Computed values

PBE with harmonic solubility and trapping predicts that H in W with 12 ppm vacancies at 500 °C and −1 GPa (remark: positive pressure is hydrostatic tension) has a log10 of the apparent Sieverts' constant in mol/(m³ Pa^½) of -2.89.
PBE with harmonic solubility and trapping predicts that H in Rh doped with 100 ppm Pd under +1.5 GPa at T = 135 °C (remark: positive pressure is hydrostatic tension) has a log10 of the apparent Sieverts' constant in mol/(m³ Pa^½) of -2.76.
PBE with harmonic solubility and trapping gives D in Rh with 1000 ppm Ir at 175 °C a log10 of the apparent Sieverts' constant in mol/(m³ Pa^½) of -3.12.